DFT results

r²SCAN + spin-orbit coupling run on VF3 (space group C2/c) finished: V orbital moment for magnetization along [1 0 −1] = -0.040 μ_B
DFT (r2SCAN) run on Ni2PdPt2 (space group C2/m) finished: Ni-site V_zz = -2.54 ×10²¹ V/m²
r²SCAN+rVV10 run on KNa2AcI6 (space group R3) finished: energy above the convex hull = 59 meV atom⁻¹
DFT (r2SCAN) run on BaAuGe (space group P63/mmc) finished: luminous transmittance of a 10 nm thick film = 36 %
DFT (r2SCAN) run on monoclinic Mn2RhIr6 (space group C2/m) finished: quadrupole asymmetry parameter for rhodium = 0.74
hybrid DFT (HSE06) run on monoclinic W2SeS3 (space group Pm), V_W center, crystallographic site 1b, atomic coordinates (0.49, 0.5, 1.0) (remark: further charges may be stable) finished: (−/0) CTL above the VBM = 0.37 eV, (−/0) CTL below the CBM = 1.17 eV, (2−/−) CTL above the VBM = 0.79 eV, (2−/−) CTL below the CBM = 0.74 eV, (3−/2−) CTL above the VBM = 1.28 eV, (3−/2−) CTL below the CBM = 0.26 eV
r²SCAN + spin-orbit coupling run on tetragonal Fe2Pt3Zn (space group P4/mmm) finished: MAE/V = 3.45 MJ/m³, magnetic anisotropy energy (MAE) = 0.90 meV per magnetic atom, anisotropy field = 8.6 T, magnetic hardness parameter κ = 2.06, theoretical (BH)_max = 203 kJ/m³
r²SCAN with HSE06 band edges run on triclinic Ga27As26N (space group P1), Mn_Ga center, 1a site at x = 0.7, y = 0.38, z = 0.38, growth conditions giving the lowest defect formation energy (remark: further charges may be stable) finished: formation energy (charge -1, Fermi level at VBM) = 0.78 eV